Computed values

formula	case	functional	remark	result
the gas-phase oxidative addition Ru(cod)(CO)2 + H2 → RuH2(cod)(CO)2	cod: 1,5-cyclooctadiene	PBE0-D3(BJ)//ωB97X-D3(BJ)	the same calculation in ωB97M-V missed its lab check on activation energies	H(TS) − ΣH(isolated starting reactants) at 298 K for step 2 of 2 on the singlet path -58.3 kJ/mol
gas-phase ligand exchange Ni(CH2CHCH2)Cp + AlCl3 → Ni(CH2CHCH2)Cl + AlCpCl2	-	PW6B95-D3(BJ)//ωB97X-D3(BJ)	not checked against measurements	H(TS) − ΣH(isolated starting reactants) at 298 K for step 1 of 2 on the singlet path -40.6 kJ/mol
gas-phase oxidative addition RhCp + CH4 → RhH(CH3)Cp	-	CCSD(T)//ωB97X-D3(BJ)	the same calculation in ωB97M-V missed its lab check on activation energies; its basis overbinds saddles with such heavy atoms, so the barrier is probably too low	H(TS) − ΣH(isolated starting reactants) at 298 K for step 2 of 2 on the singlet path -16.2 kJ/mol
formation of Rh(SiH2Cl)Cl2 from RhCl3 and SiH2 via gas-phase insertion	-	r2SCAN-D4//ωB97X-D3(BJ)	the same calculation in ωB97M-V missed its lab check on activation energies; a ground state's spin is unsure	H(TS) − ΣH(isolated starting reactants) at 298 K for step 2 of 2 on the singlet path -412.4 kJ/mol